Computed values

monoclinic Zn2Ti3O8 (C2/m, monoclinic), neutral interstitial lithium atom (Li_i), 26-atom supercell | B3PW91 | calculated ε(lowest unoccupied) − ε(highest occupied) 0.000 eV